amorphous HfO$_{2}$ surface bearing 6.7 OH groups per nm², reaction O-H* + BuCN → O-(BuCN·H)* (BuCN = pentanenitrile), 1.19 nm² periodic slab model / rev-vdW-DF2//r²SCAN+rVV10 (remark: r2SCAN+rVV10 missed its lab check on barriers; one patch of a glass that a learned potential made) / activation barrier from the adsorbed state: 1.32 eV / TS energy relative to separated reactants: 0.36 eV